| formula | space group | system | theory | remark | result |
|---|---|---|---|---|---|
| AlSb | - | point defect As_Al | DD-RSH-CAM | - | emission FWHM at 300 K for electron capture in charge state +1 0.20 eV |
| sinoite (Si2ON2) | - | point defect H_O | DD-RSH-CAM | the carriers may be the host's own; a charge may not be stable; this method missed its lab check on levels | emission linewidth at 300 K for hole capture by the 0 charge state 0.72 eV |
| monoclinic ordered Ga0.125Al0.875N | Cm, no. 8 | point defect Hf_Ga, an ordered alloy | DD-RSH-CAM | a lower state may be missing; this method missed its lab check on levels | emission linewidth at 300 K for hole capture by the 0 charge state 0.72 eV |
| wurtzite BeO | P63mc, no. 186 | point defect C_O | hybrid DFT (HSE06) | - | emission linewidth at 300 K for hole capture by the -2 charge state 0.93 eV |
| monoclinic Al3YN4 | Cm, no. 8 | point defect Cu_Y, an ordered alloy | hybrid DFT (HSE06) | this method missed its lab check on levels | emission FWHM at 300 K for electron capture in charge state 0 0.50 eV |
| low quartz (SiO2) | - | point defect N_O | DD-RSH-CAM | this method missed its lab check on levels | emission linewidth at 300 K for hole capture by the -1 charge state 0.95 eV |
| 3R-MoS2 | R3m | Cr on Mo's site | hybrid DFT (HSE06) | this method missed its lab check on levels | emission linewidth at 300 K for hole capture by the -1 charge state 0.21 eV |
| alpha-Ga2O3 | R-3c | interstitial Fe | hybrid DFT (HSE06) | a lower state may be missing; this method missed its lab check on levels | emission FWHM at 300 K for electron capture in charge state +3 0.69 eV |
| alpha-As2Se3 | - | point defect Ru_i | DD-RSH-CAM | a lower state may be missing; this method missed its lab check on levels | emission FWHM at 300 K for electron capture in charge state +2 0.26 eV |
| monoclinic ordered In0.125Al0.875N | Cm, no. 8 | point defect Ta_Al, an ordered alloy, on the 4b site with 4 N neighbours at a mean 1.90 Å | hybrid DFT (HSE06) | - | emission linewidth at 300 K for hole capture by the +1 charge state 0.64 eV |
| ZnTe | - | point defect N_i | hybrid DFT (HSE06) | a lower state may be missing; this method missed its lab check on levels | emission FWHM at 300 K for electron capture in charge state 0 0.31 eV |
| tetragonal TiPbO3 | P4mm, no. 99 | point defect Zn_i | DD-RSH-CAM | a lower state may be missing; this method missed its lab check on levels | emission linewidth at 300 K for hole capture by the +1 charge state 0.73 eV |
| ferroelectric LiNbO3 | R3c | Hf on Li's site | DD-RSH-CAM | - | emission linewidth at 300 K for hole capture by the +2 charge state 0.65 eV |
| 3C-SiC | F-43m | Pb on C's site | DD-RSH-CAM | - | emission linewidth at 300 K for hole capture by the 0 charge state 0.41 eV |
| rhombohedral YOF | - | point defect Hf_Y | hybrid DFT (HSE06) | a charge may not be stable; this method missed its lab check on levels | emission linewidth at 300 K for hole capture by the 0 charge state 0.69 eV |
| h-BN | - | point defect Sc_B | DD-RSH-CAM | - | emission FWHM at 300 K for electron capture in charge state +1 0.72 eV |
| hexagonal La2O3 | P-3m1, no. 164 | point defect Gd_La | hybrid DFT (HSE06) | the carriers may be the host's own | emission linewidth at 300 K for hole capture by the -1 charge state 0.58 eV |
| alpha-NbO2 | - | point defect Br_O, on the 16f site with 3 Nb neighbours at a mean 2.04 Å | DD-RSH-CAM | a lower state may be missing; this method missed its lab check on levels | emission linewidth at 300 K for hole capture by the 0 charge state 0.43 eV |
| tetragonal TiBaO3 | P4mm, no. 99 | point defect Hf_Ba | DD-RSH-CAM | the perfect host is probably unstable at 0 K | emission linewidth at 300 K for hole capture by the +1 charge state 0.79 eV |
| zinc-blende AlP | F-43m | interstitial Fe | hybrid DFT (HSE06) | a lower state may be missing; this method missed its lab check on levels | emission FWHM at 300 K for electron capture in charge state +2 0.27 eV |
| triclinic ordered Hf0.5Zr0.5O2 | P-1, no. 2 | point defect Au_Zr, an ordered alloy | DD-RSH-CAM | - | emission linewidth at 300 K for hole capture by the -2 charge state 0.77 eV |
| tetragonal ordered Ge0.25Si0.75 | P-4m2, no. 115 | point defect Cu_Si, an ordered alloy, on the 2g site with 2 Si + 2 Ge neighbours at a mean 2.38 Å | hybrid DFT (HSE06) | this method missed its lab check on levels | emission FWHM at 300 K for electron capture in charge state 0 0.22 eV |
| CuAu-ordered GaAlAs2 | P-4m2 | Sb on Ga's site, an ordered alloy | hybrid DFT (HSE06) | - | emission FWHM at 300 K for electron capture in charge state +2 0.26 eV |
| diamond (C) | - | point defect Y_C | DD-RSH-CAM | not converged with the cell's size; this method missed its lab check on levels | emission FWHM at 300 K for electron capture in charge state 0 0.40 eV |